{"compound": "triclinic Mg15AlSi15BAs24P8", "space_group": "P1, no. 1", "method": "r2SCANh", "formation energy [eV/atom]": -0.42}
{"compound": "cubic Os2VGe", "space_group": "Fm-3m, no. 225", "method": "r2SCAN+rVV10", "largest atomic moment [μB]": 0.99, "magnetisation [T]": 0.22, "size of the spin polarisation at Fermi level [%]": 97, "lead of parallel spins over the best other order [meV per magnetic atom]": 11}
{"compound": "CsNO3", "space_group": "Pnma", "system": "(011) surface", "method": "r2SCAN+rVV10", "surface energy [J/m2]": 0.26}
{"compound": "rhombohedral KGaBr4", "space_group": "R3c, no. 161", "system": "(11-20) slab", "method": "band alignment in G0W0 (on r2SCAN's bands)", "ionisation energy by G0W0 [eV]": 9.33, "electron affinity by G0W0 at the most stable face [eV]": 2.85}
{"compound": "CeIn(BO3)2", "space_group": "R-3", "method": "DFT-HSE06", "volume [Å³/atom]": 12.0}
{"compound": "orthorhombic Al2Te2Se", "space_group": "Cmc21, no. 36", "method": "r2SCAN+rVV10", "formation energy [eV/atom]": -0.66}
{"compound": "ZnPo", "space_group": "F-43m", "system": "(110) surface", "method": "r2SCAN+rVV10", "surface energy [J/m2]": 0.36}
{"compound": "monoclinic Ba31YO31N", "space_group": "C2/m, no. 12", "method": "r2SCAN0", "theoretical band gap [eV]": 2.68}